{"compound": "LiSi2N3", "space_group": "Cmc21", "system": "(110) surface, 13.7 Å film", "method": "DFT (r2SCAN)", "ionization potential [eV]": 5.77}
{"compound": "RbO3Br", "space_group": "R3m", "system": "(11-20) surface, 6.1 Å film", "method": "DFT-PBEsol", "ionization potential [eV]": 6.62}
{"compound": "chalcopyrite CdGeP2", "space_group": "I-42d", "system": "(110) surface, 8.1 Å film", "method": "HSE06@PBE", "ionization potential [eV]": 5.74}
{"compound": "alpha-arsenic(III) selenide", "system": "2D sheet, 3 layers", "method": "RPBE+D3", "ionization potential [eV]": 5.23}
{"compound": "NiAs-type magnesium telluride", "space_group": "#194", "system": "(10-10) surface plane, 10.9 Å film", "method": "DFT (r2SCAN)", "ionization potential [eV]": 5.94}
{"compound": "ordered Sn0.5Si0.5O2", "space_group": "#65", "system": "(010) surface plane, 6.4 Å film", "method": "DFT-PBEsol", "ionization potential [eV]": 7.57}
{"compound": "baddeleyite titania", "system": "(100) surface plane, 14.1 Å film", "method": "rev-vdW-DF2", "ionization potential [eV]": 7.82, "experimental value": "TiO2 (phase not stated): ionisation energy = 7.3 eV"}
{"compound": "PbSb2O6-type calcium metaantimonate", "system": "(11-20) surface plane, 8.0 Å film", "method": "DFT (r2SCAN)", "ionization potential [eV]": 7.45}
{"compound": "silicon dioxide", "space_group": "#33", "system": "(100) surface plane, 10.3 Å film", "method": "LAK", "ionization potential [eV]": 7.27, "experimental value": "SiO2 (amorphous): ionisation energy = 9.4 eV"}
{"compound": "AlInMgO4", "space_group": "#160", "system": "(11-20) surface plane, 8.2 Å film", "method": "DFT-PBE", "ionization potential [eV]": 5.61}
{"compound": "dizinc stannate", "space_group": "#55", "system": "(010) surface plane, 14.6 Å film", "method": "DFT (r2SCAN)", "ionization potential [eV]": 6.38, "experimental value": "Zn2SnO4 (Fd-3m): ionisation energy = 7.94 eV"}
{"compound": "MoWTe4", "space_group": "C2/m", "system": "sheet, 2 layers", "method": "r2SCAN+rVV10", "ionization potential [eV]": 4.95}
{"compound": "aluminum orthophosphate", "space_group": "#4", "system": "(001) surface plane, 9.0 Å film", "method": "PBE0@PBE", "ionization potential [eV]": 9.54}
{"compound": "B1 caesium chloride", "system": "(110) surface plane, 12.2 Å film", "method": "hybrid DFT (HSE06)", "ionization potential [eV]": 6.44, "experimental value": "CsCl (Pm-3m): ionisation energy = 7.71 eV (photoelectric threshold)"}
{"compound": "MgSn5O6", "space_group": "Cm", "system": "sheet, 2 layers", "method": "r2SCAN+rVV10", "remark": "doubtful", "ionization potential [eV]": 5.11}
{"compound": "m-hafnium dioxide", "system": "(001) surface plane, 10.5 Å film", "method": "DFT-PBE", "ionization potential [eV]": 7.16}
{"compound": "SnGeSe2", "space_group": "Pmc21", "system": "sheet, 1 layer", "method": "DFT (LDA)", "remark": "doubtful", "ionization potential [eV]": 4.98}
{"compound": "ordered Si0.5Ge0.25Sn0.25", "space_group": "#156", "system": "(11-20) surface plane, 8.2 Å film, hydrogen-capped", "method": "DFT-PBEsol", "ionization potential [eV]": 4.70}
{"compound": "Bi2In2As3Br3", "system": "sheet", "method": "HSE06@PBE", "remark": "doubtful", "ionization potential [eV]": 5.74}
{"compound": "AlGa2P2Sb", "space_group": "#156", "system": "(11-20) surface plane, 6.1 Å film", "method": "DFT-PBE", "ionization potential [eV]": 5.10}
{"compound": "SiGeO4", "space_group": "Cmmm", "system": "(100) surface, 9.2 Å film", "method": "PW91", "ionization potential [eV]": 7.85}
{"compound": "ordered Si2.5Ge1.5C", "space_group": "#8", "system": "(010) surface plane, 3.5 Å film", "method": "DFT (r2SCAN)", "ionization potential [eV]": 5.13}
{"compound": "beta-Si3N4", "space_group": "P63/m", "system": "(0001) surface, 7.3 Å film", "method": "DFT (LDA)", "ionization potential [eV]": 6.05}
{"compound": "SbScSeTe2", "system": "2D sheet", "method": "DFT (r2SCAN)", "remark": "doubtful", "ionization potential [eV]": 4.34}